## ThMoB4 (Cmmm), (110) surface, ending in 2 B over Th
DFT (r2SCAN) results
surface formation energy: 2.26 J m-2